WC gives cubic PbOsTaLi (F-43m, No. 216) a hole mass (harmonic mean over directions) of 0.487 m_e, a shear modulus (Hill average) of 63.11 GPa, a Young's modulus (Hill average) of 168.7 GPa, an elastic constant C11 of 229.1 GPa and an elastic constant C12 of 143.3 GPa.

rMGGAC gives cubic SrNaP (F-43m, No. 216) (remark: doubtful) a hole mass (harmonic mean over directions) of 1.486 m_e.

DFT (PBEsol) gives trigonal CdMg2P2 (P3m1, No. 156) a hole mass (harmonic mean over directions) of 0.329 m_e, a shear modulus (Hill average) of 28.03 GPa, a Young's modulus (Hill average) of 73.61 GPa, an elastic constant C11 of 115.5 GPa and an elastic constant C12 of 56.58 GPa.

DFT (PBEsol) gives monoclinic Na3ScY2O6 (C2/m, No. 12) (remark: doubtful) a hole mass (harmonic mean over directions) of 1.050 m_e.

MS2 gives K2ZrH6 (P-62m) a hole mass (harmonic mean over directions) of 2.549 m_e.

DFT-LDA predicts that LiMgInO3 (Imm2) (remark: doubtful) has a hole mass (harmonic mean over directions) of 1.134 m_e.

DFT (PBEsol) gives triclinic ZrAu2Cs2S3Se (P1, No. 1) (remark: doubtful) a hole mass (harmonic mean over directions) of 0.729 m_e.

LDA+U predicts that CsZnCdBO3Cl2 (R3) has a hole mass (harmonic mean over directions) of 2.440 m_e.

DFT-LDA predicts that Mg4Te7O (R3) (remark: doubtful: the gap is so narrow that the bands may be inverted) has a hole mass (harmonic mean over directions) of 0.377 m_e.

HLE16 predicts that hexagonal CuLuO2 (P63/mmc, No. 194) (remark: doubtful) has a hole mass (harmonic mean over directions) of 6.221 m_e.

TPSS gives BeGePAs (I212121) a hole mass (harmonic mean over directions) of 0.233 m_e.

DFT (PBEsol) gives monoclinic SnTl2HgBr4 (C2/m, No. 12) (remark: doubtful) a hole mass (harmonic mean over directions) of 0.444 m_e.

DFT (PBEsol) gives rhombohedral AlZnPSe (R3m, No. 160) a hole mass (harmonic mean over directions) of 0.296 m_e, a shear modulus (Hill average) of 37.58 GPa, a Young's modulus (Hill average) of 96.75 GPa, an elastic constant C11 of 133.8 GPa and an elastic constant C12 of 50.74 GPa.

DFT-LDA predicts that orthorhombic GeHfO4 (Cmmm, No. 65) has a hole mass (harmonic mean over directions) of 1.652 m_e.

r2SCAN+D4 predicts that cubic LiCsTeO4 (F-43m, No. 216) (remark: doubtful) has a hole mass (harmonic mean over directions) of 2.492 m_e.

TASK gives tetragonal CuAg2AsS4 (I-4, No. 82) a hole mass (harmonic mean over directions) of 0.418 m_e.

r2SCAN+D3(BJ) predicts that hexagonal GaBNAs (P-6m2, No. 187) has a hole mass (harmonic mean over directions) of 0.190 m_e.

r2SCAN meta-GGA gives monoclinic Ca2CdRbCsO4 (Cm, No. 8) (remark: doubtful) a hole mass (harmonic mean over directions) of 2.538 m_e.

DFT-LDA predicts that CaLa2SnO6 (R3) has a hole mass (harmonic mean over directions) of 1.417 m_e.

DFT (PBEsol) predicts that monoclinic Ba4SbI5 (C2/m, No. 12) has a hole mass (harmonic mean over directions) of 0.623 m_e, a shear modulus (Hill average) of 5.67 GPa, a Young's modulus (Hill average) of 14.03 GPa, a Poisson's ratio (Hill average) of 0.239, a longitudinal speed of sound in a polycrystal of 1.925 km/s and a transverse speed of sound in a polycrystal of 1.128 km/s.

M11-L predicts that Sc2YN3 (Immm) has a hole mass (harmonic mean over directions) of 0.407 m_e.

N12 gives cubic InIrTiSr (F-43m, No. 216) a hole mass (harmonic mean over directions) of 0.509 m_e.

r2SCAN+SOC gives rhombohedral Al7P4Sb3 (R3, No. 146) a hole mass (harmonic mean over directions) of 0.327 m_e.

r2SCAN meta-GGA predicts that monoclinic Au2Y2S3O (Pm, No. 6) (remark: doubtful: it relaxed to a cell whose proportions differ from the given one's by over 8%) has a hole mass (harmonic mean over directions) of 0.934 m_e, a shear modulus (Hill average) of 11.24 GPa, a Young's modulus (Hill average) of 30.86 GPa, a highest zone-centre vibration of the computed cell of 528.8 cm⁻¹, an energy of mixing from YAuO2 and YAuS2 in the R-3m structure of 82.64 meV/atom and a Poisson's ratio (Hill average) of 0.373.